DFT results

Formula	Space group	Case	Method	Remark	Result
monoclinic HfZrO4 (hafnium zirconate)	Pc	Ga_Hf-H_i pair, polar orthorhombic, layer-by-layer Hf/Zr ordering on (001), defect charge -2	r²SCAN	-	Bader charge of O (one atom 2.7 Å from the defect's centre) -1.33 e; Bader charge of O (one atom 3.0 Å from the defect's centre) -1.34 e; Bader charge of O (one atom 3.1 Å from the defect's centre) -1.35 e; Bader charge of O (mean over 3 atoms 3.3 Å from the defect's centre) -1.34 e; Bader charge of O (one atom 3.4 Å from the defect's centre) -1.33 e; Bader charge of O (one atom 3.5 Å from the defect's centre) -1.27 e
Co(0001) (clean surface)	-	O atom (bonded to C; one of 3 alike) of intact adsorbed Mo(CO)6, adsorbate coverage of 1.19 per nm²	r2SCAN on r2SCAN+rVV10 geometries	at best metastable, as a reacted form is lower; a charge-transfer final state, so the main line may lie higher	Bader charge of O (with the core hole, counting its charge) -0.72 e; adsorbate's gain of Bader electrons with the core hole (which overstates the charge transfer) 0.88
sapphire (aluminum(III) oxide)	-	Ga_Al-H_i pair, charge -1, atom: O with 3 Al at 1.83 to 1.94 Å and 1 Ga at 1.95 Å, 2.0 Å from the defect	r²SCAN	-	Bader charge of O (ground state) -1.59 e; change in the Bader charge of O (from the perfect crystal) 0.09 e
monoclinic hafnium(IV) oxide	P21/c	Zr_Hf-O_i pair, charge +2, atom: O with 2 O at 1.47 to 1.50 Å and 2 Hf at 2.27 to 2.61 Å, part of the defect	r²SCAN	-	Bader charge of O (ground state) -0.15 e
SiO2(101) (α-cristobalite, single SiOH: 4.9 nm⁻²)	-	surface O atom (bonded to H, and to F of the adsorbate; accepting an H bond from O, donating an H bond to O; 1.0 Å above the adsorbate-free surface's top heavy atom) beside reacted F2 (split into F (on Si) and FHO (with OH from the slab, with no bond to the surface)), adsorbate coverage of 0.61 per nm²	r2SCAN on r2SCAN+rVV10 geometries	other products may be lower; less sure, as electrons probably drifted into a level that the hole pulls down	Bader charge of O (with the core hole, counting its charge) -0.32 e
monoclinic ZrO2	P21/c	N on O's site next to Si on Zr's site, charge +3, on the O site with 3 Zr at 2.05 to 2.16 Å	r²SCAN	-	Bader charge of O (mean over 2 atoms 1.9 Å from the defect's centre) -0.88 e; Bader charge of O (one atom 2.2 Å from the defect's centre) -1.48 e; Bader charge of O (one atom 2.3 Å from the defect's centre) -1.48 e; Bader charge of O (mean over 2 atoms 2.7 Å from the defect's centre) -1.48 e; Bader charge of Zr (one atom 2.8 Å from the defect's centre) 2.63 e; Bader charge of O (mean over 2 atoms 3.1 Å from the defect's centre) -1.31 e
monoclinic InGaZnO4 (indium gallium zinc oxide)	P2/m	W_In-V_Zn pair, ordered Ga/Zn rows, defect charge +1, site: In, nearest neighbors: 6 × O at 2.17–2.23 Å	r²SCAN	-	Bader charge of O (mean over 2 atoms 3.1 Å from the defect's centre) -1.27 e; Bader charge of O (one atom 3.2 Å from the defect's centre) -1.27 e; Bader charge of O (one atom 3.6 Å from the defect's centre) -1.25 e; Bader charge of O (one atom 3.7 Å from the defect's centre) -1.28 e; Bader charge of O (one atom 4.1 Å from the defect's centre) -1.30 e; Bader charge of O (one atom 4.2 Å from the defect's centre) -1.30 e
TiB2	P6/mmm	O trapped at a vacancy of B, O next to 1 B	r²SCAN	-	Bader charge of O -1.52 e; Bader volume of O 9.1 Å³
fluorinated bixbyite Y2O3(111), with 3.1 bridging F per nm²	-	surface O atom (bonded to 3 Y; 0.5 Å below the surface's top heavy atom; one of 9 alike)	r2SCAN on r2SCAN+rVV10 geometries	-	Bader charge of O (ground state) -1.45 e; Bader charge of O (with the core hole, counting its charge) -0.85 e; range of the initial-state O 1s shifts over the like atoms (highest less lowest) 0.16 eV
cubic Ta (elemental tantalum)	Im-3m	O_i center, O at its preferred site, with 6 Ta in its coordination shell	r²SCAN	-	Bader charge of O -1.40 e; Bader volume of O 8.7 Å³
p(2×2) asymmetric-dimer reconstruction of clean Si(100)	-	O atom (bonded to C; O-C 1.15 Å; one of 2 alike) of intact adsorbed Co(CO)3(NO), adsorbate coverage of 0.85 per nm²	r2SCAN on r2SCAN+rVV10 geometries	less sure, as electrons probably drifted into a level that the hole pulls down	Bader charge of O (with the core hole, counting its charge) -0.69 e; adsorbate's gain of Bader electrons with the core hole (which overstates the charge transfer) 0.48
rutile germanium(IV) oxide	P42/mnm	Al_Ge-V_O pair, charge +1, atom: O with 2 Ge at 1.80 to 2.04 Å and 1 Al at 1.83 Å, 1.8 Å from the defect	r²SCAN	-	Bader charge of O (ground state) -1.38 e; change in the Bader charge of O (from the perfect crystal) -0.09 e
clean (100) facet of the cubic polymorph of TaN (distorted structure)	-	O atom (bonded to C; one of 2 alike) of intact adsorbed Mo(CO)6, adsorbate coverage of 0.65 per nm²	r2SCAN on r2SCAN+rVV10 geometries	the thin slab distorts; the surface is metastable, as it has a lower form	Bader charge of O (ground state) -1.14 e
W(110)/a-HfO2/W(110)	-	O atom (bonded to 2 Hf at 2.03 to 2.16 Å and 2 W at 2.17 Å; 1.6 Å into the amorphous HfO2 from the electrode's outer plane) in a stack	r²SCAN	one small model of the interface; the stack has a lower, rebuilt form	Bader charge of O (ground state) -1.30 e; gain of electrons on the atom with a core hole (in the bands within about 1 eV of the Fermi level) -0.06
beta-gallium sesquioxide	C2/m	N_O-Sn_Ga pair, q = 0, sites: O (4 Ga at 1.87–2.07 Å) and Ga (6 O at 1.94–2.07 Å)	r²SCAN	-	Bader charge of O (mean over 5 atoms 3.1 Å from the defect's centre) -1.30 e; Bader charge of O (mean over 2 atoms 3.7 Å from the defect's centre) -1.30 e; Bader charge of Ga (one atom 4.4 Å from the defect's centre) 1.91 e
(2×2)-O/Ru(0001) (0.25 ML, hcp hollow)	-	surface O atom (bonded to Ru, and to P of the adsorbate; 0.9 Å above the adsorbate-free surface's top heavy atom) beside reacted PCl3 (split into ClP (on O and Ru) and 2 × Cl (on Ru)), adsorbate coverage of 0.99 per nm²	r2SCAN on r2SCAN+rVV10 geometries	other products may be lower	Bader charge of O (ground state) -1.29 e; Bader charge of O (with the core hole, counting its charge) -0.85 e
TiN(001)/a-Al2O3/TiN(001) MIM structure with 5.2 added oxygen atoms per nm²	-	O atom (bonded to 1 H at 1.00 Å and 3 Al at 1.91 to 2.09 Å; bonded to the added H; 3.5 Å into the amorphous Al2O3 from the electrode's outer plane) at interstitial H (2.5 Å into the amorphous Al2O3 from the electrode's outer plane) in a stack	r²SCAN	one small model of the interface; the stack has a lower, rebuilt form	Bader charge of O (ground state) -1.54 e; gain of electrons on the atom with a core hole (in the bands within about 1 eV of the Fermi level) 0.00
hydroxyl-terminated bixbyite In2O3(111) with 3.4 bridging OH groups per square nanometer	-	surface O atom (bonded to 3 In, and to Hf of the adsorbate; 0.6 Å below the adsorbate-free surface's top heavy atom) beside the adsorbed product of the step O-H* + Hf(NEtMe)4 → O-Hf(NEtMe)3* + HNEtMe, adsorbate coverage of 0.56 per nm²	r2SCAN on r2SCAN+rVV10 geometries	the product may have lower forms	Bader charge of O (ground state) -1.32 e; Bader charge of O (with the core hole, counting its charge) -0.83 e
TiN(111), with a full layer of O in the places of the next N, and H on one O in three	-	surface O atom (bonded to 3 Ti; accepting an H bond from N; 0.1 Å below the adsorbate-free surface's top heavy atom) beside reacted NEt3 (turned into C6H16N (with H from the slab, with no bond to the surface)), coverage 1.08 per nm²	r2SCAN on r2SCAN+rVV10 geometries	an idealized termination; other products may be lower; the hole is probably overscreened in this small cell	Bader charge of O (with the core hole, counting its charge) -0.83 e
Mo(110) (clean surface)	-	O atom (in C8H10O2Ru; bonded to C, and to 2 Mo of the surface; one of 2 alike) of the adsorbed product of the step Ru(dmbd)(CO)3 → Ru(dmbd)(CO)2* + CO* (dmbd = 2,3-dimethylbutadiene), adsorbate coverage of 0.89 per nm²	r2SCAN on r2SCAN+rVV10 geometries	the product may have lower forms	Bader charge of O (ground state) -1.17 e; Bader charge of O (with the core hole, counting its charge) -0.77 e; adsorbate's gain of Bader electrons with the core hole (which overstates the charge transfer) 0.80; range of the initial-state O 1s shifts over the like atoms (highest less lowest) 0.06 eV
Ir(111) (clean surface)	-	O atom (bonded to C, and to Ir of the surface) of intact adsorbed acetone, adsorbate coverage of 0.98 per nm²	r2SCAN on r2SCAN+rVV10 geometries	-	Bader charge of O (ground state) -1.14 e; Bader charge of O (with the core hole, counting its charge) -0.74 e; adsorbate's gain of Bader electrons with the core hole (which overstates the charge transfer) 0.74
W(110) (clean surface)	-	O atom (bonded to 3 W of the surface) of reacted CO2 (split into CO (on W) and O (on W)), adsorbate coverage of 0.88 per nm²	r2SCAN on r2SCAN+rVV10 geometries	other products may be lower	Bader charge of O (ground state) -1.14 e; Bader charge of O (with the core hole, counting its charge) -0.78 e; adsorbate's gain of Bader electrons with the core hole (which overstates the charge transfer) 0.66
hydroxylated (0001) surface of wurtzite ZnO with 5.6 bridging OH groups per nm²	-	O atom (in ClMoO2; bonded to Mo, and to Zn of the surface) of the adsorbed product of the step O-H* + MoO2Cl2 → O-MoO2Cl* + HCl, adsorbate coverage of 0.92 per nm²	r2SCAN on r2SCAN+rVV10 geometries	the slab has an unscreened polarization field; the product may have lower forms; less sure, as electrons probably drifted into a level that the hole pulls down	Bader charge of O (with the core hole, counting its charge) -0.67 e; adsorbate's gain of Bader electrons with the core hole (which overstates the charge transfer) 0.41
Mo(110)/m-HfO2(010)/Mo(110) (+5.6 O/nm²)	-	O atom (bonded to 1 Mo at 2.02 Å and 2 Hf at 2.04 to 2.05 Å; 1.9 Å into the monoclinic HfO2(010) from the electrode's outer plane) in a stack	r²SCAN	one small model of the interface	Bader charge of O (ground state) -1.29 e; gain of electrons on the atom with a core hole (in the bands within about 1 eV of the Fermi level) -0.02